Simulation summary

La2(CN2)NCl [Cmmm]
functional: r2SCAN
r2SCAN coherence fraction κC/(κP + κC) at 300 K: 5 %
r2SCAN average phonon linewidth-to-frequency ratio at 300 K: 2.0 %
max. principal κL (300 K, BTE, r2SCAN): 6.07 W m-1 K-1
phonon mean free path at which the normalized cumulative κL reaches 0.5 (BTE with r2SCAN, T = 300 K): 15.1 nm
directionally averaged lattice thermal conductivity κl at 300 K for a monoisotopic composition (Peierls–Boltzmann equation, r2SCAN): 3.74 W m-1 K-1
proportion of heat-carrying phonon scattering due to four-phonon interactions in an r2SCAN BTE calculation at 300 K: 15 %

Ga4AlSbP4 [Cm]
functional: an optimally tuned hybrid (PBE-based, with a spin-orbit correction)
offset of the lowest direct gap above the band gap, calculated with the optimally tuned hybrid: 0.08 eV

Na5F7 [R-3m]
functional: LDA
ΔEf: -2.42 eV/atom

TiTaRu2 [Fm-3m]
functional: isotropic Eliashberg theory in r2SCAN
superconducting critical temperature Tc (isotropic Migdal–Eliashberg, r2SCAN): 6.7 K

Y3GaBr3 [Pm-3m]
functional: PBEsol
electron-phonon resistivity at 300 K along the direction of highest conductivity: 29.87 uOhm cm
electrical resistivity anisotropy ratio (max/min): 1.00
phonon contribution to the electrical resistivity at 77 K (Ziman formula): 5.36 uOhm cm
phonon-limited temperature coefficient of resistivity α (300 K): 0.35 % per K
Drude relaxation time at 300 K: 19.8 fs
plasma frequency (PBEsol): 2.87 eV

NaCaSbTe3 [Imm2]
functional: r2SCAN
density: 4.93 g cm⁻³
decomposition energy ΔEd (compound minus competing phases): 41 meV/atom
E_coh per atom: 3.05 eV/atom

NaZr2(PO4)3 [R-3c]
functional: r2SCAN+rVV10
total magnetic moment per atom: 0.00 Bohr magnetons per atom

CrB-type yttrium monosilicide [Cmcm]
functional: r2SCAN
r2SCAN electron-phonon resistivity at 300 K in the lowest-resistivity direction: 11.60 uOhm cm
maximum-to-minimum directional resistivity ratio from the r²SCAN functional: 6.25
ρph(77 K) from Ziman's formula with r2SCAN: 2.67 uOhm cm
phonon-limited (1/ρ)(dρ/dT) at T = 300 K from r2SCAN: 0.39 % per K
τ_Drude (300 K, r2SCAN): 14.4 fs
intraband plasma energy at the r2SCAN level: 3.79 eV

hafnium diantimonide [P4/nmm]
functional: isotropic Eliashberg theory in PBEsol
superconducting critical temperature Tc from the isotropic Eliashberg equations: 1.2 K

Li2PbGe [Fm-3m]
functional: r2SCAN+rVV10
total magnetic moment per atom: 0.00 Bohr magnetons per atom

NaLaRhH6 [Pmmm]
functional: a learned potential, which relaxed it where DFT didn't
MLIP-optimized volume: 10.59 Å³ per atom
MLIP formation energy of the MLIP-relaxed structure: -0.434 eV/atom
MLIP hull distance at the MLIP-optimized geometry: 40 meV/atom

HgAs2 [P-3m1]
functional: r2SCAN+D4, averaged at 300 K
direction-averaged hole mass: 0.29 m₀

NaPb3 [Pm-3m]
functional: r2SCAN
electrical resistivity at 300 K: 29.2 uOhm cm

LaNiGe [I41md], element: Ni
functional: r2SCAN
mean screening shift of the Ni 2p3/2 core level: -0.19 eV

CaWN3 [P1]
functional: HSE06
calculated smallest direct gap: 2.02 eV
calculated band gap with SOC: 1.78 eV

Heusler Ni2MnAl
functional: r2SCAN
mean atomic volume: 12.0 Å³ per atom

BaSnN2 [P63/mmc]
functional: r2SCAN
density: 7.53 g cm⁻³
decomposition energy ΔEd (compound minus competing phases): 265 meV/atom
E_coh per atom: 3.97 eV/atom

CsNaAc2O4 [R3m]
functional: r2SCAN
mean atomic volume: 21.1 Å³ per atom

CsInSiS4 [C2]
functional: r2SCAN+rVV10
shear modulus μ: 8.3 GPa
Young's modulus: 18.1 GPa

Ba5Ac2Nb16O40 [P2/m]
functional: r2SCAN
density: 6.25 g cm⁻³
decomposition energy ΔEd (compound minus competing phases): 41 meV/atom
E_coh per atom: 6.72 eV/atom
D(EF): 0.17 per eV per atom

potassium hexahydroxyplumbate [R-3]
functional: r2SCAN+rVV10, at 0 K, by one route
spontaneous polarisation: 0.0 μC/cm²

Li3BeTeCl3 [R3m]
functional: HSE06
calculated band-gap energy: 4.85 eV

ThRh2B2 [I4/mmm]
functional: phonons alone in r2SCAN, at 300 K
electron λ_mfp (300 K, r2SCAN): 10.9 nm

LiMgCd3P3 [Cm]
functional: r2SCAN
effective hole mass mh* along the direction of largest mass: 4.36 m₀
splitting between the top two valence bands at the VBM: 0.19 eV
smallest splitting between the lowest and next conduction bands near the conduction band minimum: 1.23 eV
minimum splitting between the top two valence bands near the VBM: 0.14 eV
average effective mass of the heavier carrier: 0.34 m₀